According to PBEsol on r2SCAN+rVV10 geometries, a free-standing (0001) film of hexagonal La2O3, space group P-3m1, 4 cation layers thick (hkl for a 3.9 × 3.9 × 6.1 Å cell, 2×2 in-plane cell, +1 H2O per face per 53 Å²) (remark: not checked against measurements; it may have no barrier to the lower form; sensitive to the arrangement of H; only metastable) has a size of the vacuum-level shift from one face to the other of 0.00 eV.

At the HSE06-D3(BJ)//r2SCAN+rVV10 level, the reaction HfH3* + F* + H2(g) → HfH4* + HF(g) at a top Hf atom (originally bonded to 6 F) on amorphous HfOF2 (1.39 nm² cell) (remark: not checked against measurements; one site of one small amorphous model) shows a reaction energy of ligand uptake of 1.63 eV.

According to r2SCAN meta-GGA, a defect pair of C on the S site and Re on the Mo site in 2H-molybdenum disulphide (P6_3/mmc) (polytype 2H, measured unit-cell dimensions, charge q = -1) (remark: such values missed their lab check, which had only other elements) has a Mo 3d ΔBE (initial state, defective minus perfect crystal, 2-atom average at 2.4 Å from the defect center) of -0.61 eV, a S 2p initial-state CLS (binding-energy scale, perfect-crystal reference) of one atom at a distance of 2.4 Å from the defect centre of -0.38 eV, a S 2p ΔBE (initial state, defective minus perfect crystal, 2-atom average at 2.6 Å from the defect center) of -0.29 eV, a S 2p ΔBE (initial state, defective minus perfect crystal, 2-atom average at 3.2 Å from the defect center) of -0.27 eV, a Mo 3d ΔBE (initial state, defective minus perfect crystal, 2-atom average at 3.3 Å from the defect center) of -0.30 eV and a S 2p ΔBE (initial state, defective minus perfect crystal, 2-atom average at 3.4 Å from the defect center) of -0.49 eV.

At the CCSD(T)//ωB97X-D3(BJ) level, the gas-phase dissociation S(NHMe)(NEtMe) → S(NHMe) + NEtMe (remark: not checked against measurements) shows a bond dissociation energy (BDE) at 0 K of 2.16 eV.

According to r2SCAN with half a core hole, an O atom (neighbours Zn at 2.06 Å (which has 4 O), Zn at 2.17 Å (5 O), In at 2.22 Å (6 O), In at 2.29 Å (6 O), In at 2.29 Å (6 O)) in non-crystalline In-Zn oxide of metal composition In:Zn = 1:1 (undefected host, quenched structure no. 6, broadening width 1 eV, energies corrected to reproduce the experimental peak in ZnO) (remark: such values missed their lab check; a learned potential made the glass) has a X-ray absorption onset E_onset at the O K edge (0.25 Mb criterion) of 531.99 eV, a centroid energy of the O K-edge absorption spectrum between 528 and 548 eV of 538.33 eV, a X-ray absorption peak energy E_p (O K edge, 1st of 3 peaks) of 534.1 eV, an O K-edge photoabsorption peak location (no. 2 of 3) of 536.6 eV and a position of the 3rd of 3 oxygen K-edge X-ray absorption peaks of 539.3 eV.

At the r2SCAN meta-GGA level, C on O's site in monoclinic ZrO2 (P21/c) (on the O site with 3 Zr neighbours at a mean 2.09 Å, net spin 1 μB at charge +3 and 2 μB at charge +2) (remark: it has rearranged away from the named sites; one charge is never the lowest (negative U); the spin is unsure; one vibration describes it poorly; the host also self-traps holes; from an extrapolated curve; such barriers missed their lab check, and real ones can be far lower) shows a classical hole capture barrier at charge +2 from the configuration coordinate diagram of 0.10 eV and an E_b (Marcus), hole capture, q = +2 of 0.01 eV.

At the RPBE-D3//r2SCAN+rVV10 level, GeH4/rutile SnO2(110), hydroxylated (terminal OH: 4.7 nm⁻², bridging OH: 4.7 nm⁻²) (undissociated, 0.78 molecules/nm²) (remark: not checked against measurements; depends on the slab's thickness) shows an E_slab+ads − E_slab − E_ads,free of -0.23 eV.

At the HSE06 ΔSCF on r2SCAN+rVV10 geometries level, an F atom (in F3Si; bonded to Si; one of 2 alike) of reacted SiF4 (split into F3Si (on Ga and O) and F (on Ga)) on bare (010)-oriented β-Ga2O3 surface (coverage = 0.73/nm2) (remark: not checked against measurements; the surface is metastable, as it has a lower form; other products may be lower) shows a F 1s binding energy shift relative to F bonded to Si in gas-phase SiF4 of -1.20 eV.

At the DFT (PBEsol) level, an added oxygen atom in amorphous VN (begun with parallel moments, in one cell, at the highest saddle of the easiest endless path, with nearby atoms V 1.85, V 1.94, V 1.98, V 2.13, V 2.17 Å away, without zero-point energy) (remark: not checked against measurements; for H in metallic glasses such barriers are mostly above the measured ones; a learned potential made the glass) shows an overall activation barrier per atom for permeation from triplet O2 in the gas phase of -0.24 eV.

At the LAK on r2SCAN geometries level, an In atom (bonded to 5 O; to 6 O without the defect; 4.00 Å from the defect) at an O vacancy (charge +2; the missing O was bonded to 1 Ga and 2 Zn; nearest metals Zn at 2.4 Å, Zn at 2.5 Å, Ga at 3.0 Å, Zn at 3.1 Å and Ga at 3.3 Å) in amorphous In-Ga-Zn oxide (In:Ga:Zn = 1:1:2) (remark: such values missed their lab check, which had only other elements; a learned potential made the glass) shows a ¹¹⁵In C_Q of 171 MHz.

According to r2SCAN+rVV10 with HSE06 band edges, Nb on the Zn site in ordered Mg0.5Zn0.5Se (P-4m2) (atomically ordered alloy, each species in equilibrium with its pure elemental phase) (remark: not checked against measurements) has an energy of defect formation with the Fermi level at the gap centre of 1.50 eV and a favoured charge state with the Fermi energy at the middle of the band gap of 1 e.

According to TASK, the O interstitial near the SiO2/4H-SiC(11-20) interface (7.4 Å deep in the 4H-SiC at interface 2, 0 charge state bonded to 1 C + 1 Si, -2 charge state bonded to 4 Si) (remark: one site in one model; one charge is only metastable; the same calculation in HSE06 missed its lab check) has a 0/-1 trap level above the valence band edge of 4H-SiC of 3.36 eV.

At the HSE06 ΔSCF on r2SCAN geometries level, a defect pair of In on the Ga site and the N vacancy in gallium(III) nitride (GaN) (charge +3, atom: N with 3 Ga at 1.92 to 1.97 Å and 1 In at 2.07 Å, 2.1 Å from the defect) (remark: such values missed their lab check) shows a N 1s binding energy shift with respect to the pristine bulk of 1.16 eV.

According to RPBE//r2SCAN+rVV10, the etch step *In + *PH2 + HBr(g) → *In-Br + PH3(g) (HBr turning PH2 into PH3; once the site has reacted with 2 HBr) on bare InP(110) (1.47 nm² cell) (remark: not checked against measurements; a lower path may exist; the reference surface relaxed to a lower form) has an intrinsic barrier from the adsorbed state of 0.14 eV, a TS energy relative to separated reactants of 0.34 eV and a reverse barrier height referenced to the adsorbed products of 1.48 eV.

According to HSE06-D3(BJ)//r2SCAN+rVV10, the reaction Ga(Me2amd)2* + F* → Ga vacancy + GaF(Me2amd)2(g) (Me2amd = N,N'-dimethylacetamidinate) at a top Ga atom (originally bonded to 5 F) on amorphous form of GaF3 (surface area of 1.39 nm² per cell) (remark: not checked against measurements; one site of one small amorphous model) has a desorption energy (E_des) of the etch product of 3.38 eV.

At the r2SCAN+rVV10 level, a single Zn adatom on Au(111) shows an energy change for site exchange with a surface atom of -0.023 eV.

According to rev-vdW-DF2//r2SCAN+rVV10, the ligand transfer F* + HCOOH → HCOO* + HF, which hands HCOO to a top Hf atom (originally bonded to 6 F) on amorphous HfF4 (1.39 nm² cell) (remark: not checked against measurements; one site of one small amorphous model) has an E_ads before reaction (negative = bound) of -1.38 eV, a ΔE (separated reactants → separated products) of -0.13 eV, an energy change from the separated reactants to the products as adsorbed, desorption not included of -0.42 eV, an E_des of the gaseous product of 0.29 eV and an overall reaction energy for the lowest-energy surface structure found, separated reactants to separated products of -0.23 eV.

According to RPBE//rev-vdW-DF2, the reaction Ru(Me-amd)2(CO)2* → Ru(CH3NC(CH3)NCH2)(Me-amd)(CO)2* + H* on Al-terminated RuAl(100) precovered with 22.3 Ru per nm² (1.61 nm² cell, Me-amd: N,N'-dimethylacetamidinate) (remark: the search may have missed a lower arrangement of the layer) has an E_TS relative to the gas-phase reactant of -2.59 eV.

According to r2SCAN+rVV10//rev-vdW-DF2, the reaction 32/5 Ti5Si3(s) + TiCpCl3(g) → 24/5 Ti5Si4(s) + 3/2 TiCl2(s) + 5/2 TiH2(s) + 5 TiC(s) (remark: this method missed its lab check, putting depositions too far uphill) has a ΔE_el for the reaction of -9.93 eV, a ΔG_rxn (200 °C, each gas at 1 bar) of -8.68 eV, a ΔG_rxn (300 °C, each gas at 1 bar) of -8.33 eV and a ΔG_rxn (400 °C, each gas at 1 bar) of -7.98 eV.

According to HISS, N on O's site in amorphous In-Zn oxide (In:Zn = 1:2) (at an O site originally bonded to Zn at 1.94 Å, In at 2.17 Å, In at 2.17 Å, Zn at 2.32 Å, Fermi level at the conduction band minimum, against ½N2 and ½O2) (remark: a learned potential made the glass; not checked against measurements, and a related check on crystals missed; a single hole may be bound too weakly; one site in one model) has an energy of formation for charge state 0 of 4.76 eV.

At the DD-PBE0 on HSE06 geometries level, a defect pair of Zr on the Hf site and a N interstitial defect in monoclinic hafnia (P2_1/c) (spin-1/2 center with charge +2 and roughly C1 symmetry) shows a spin population summed over all Hf atoms of 0.02 electrons, a spin population summed over all N atoms of 0.67 electrons, a spin population summed over all O atoms of 0.32 electrons and a spin population summed over all Zr atoms of -0.01 electrons.

According to r2SCAN+rVV10, single Cd atom on Se-deficient freestanding monolayer InSe, one Se atom removed from the top surface (in its adsorbed configuration, reached from the upper face) has a Bader charge on the Cd atom of 0.04 e, a site-projected moment of Cd (Hirshfeld scheme) of 0.00 μB, a net magnetic moment (spin) of 0.0 μB, a minimum Cd–Se distance of 3.70 Å and a minimum Cd–In distance of 3.71 Å.

At the LC-ωPBE-D3(BJ)/SMD//B3LYP-D4 with no outer waters level, the aqueous conversion of [Sn(SO4)(OH)(H2O)2]⁻ (distorted seesaw, singlet, ligand bound by 1 sulfuryl O) to [Sn(SO4)(OH)]⁻ (trigonal pyramidal, singlet, ligand bound by 2 sulfuryl O) (balanced by liquid water; ligand, in any protonation state: sulfate) (remark: not checked against measurements) shows a standard free energy change ΔG° at 25 °C of -13.6 kJ mol⁻¹.

At the HSE06 (relaxed in HSE06) + transition-state theory with r2SCAN prefactors level, molecular N2 trapped interstitially in an amorphous In/Ga/Zn oxide, In:Ga:Zn = 1:4:1 (averaged over sites neighbouring voids) (remark: a learned potential made the glass; not checked against measurements; a lower hop is often missed; one hop doesn't show how mobile it is) shows a log10(Γ/s⁻¹) for N2 site-to-site hopping via the lowest barrier, q = 0, T = 100 °C of -13.3, a log10(Γ/s⁻¹) for N2 site-to-site hopping via the lowest barrier, q = 0, T = 250 °C of -5.9 and a log10(Γ/s⁻¹) for N2 site-to-site hopping via the lowest barrier, q = 0, T = 400 °C of -1.8.